clean W(110), Ru atom (bonded to 4 W of the surface) of reacted RuO4 (split into Ru (on W) and 4 × O (on W)), adsorption density 0.88 nm⁻²
functional: r2SCAN+rVV10
remark: other products may be lower
shortest bond length Ru-W (to the surface): 2.34 Å
longest bond length Ru-W (to the surface): 2.85 Å
height above the adsorbate-free surface's top heavy atom: 1.8 Å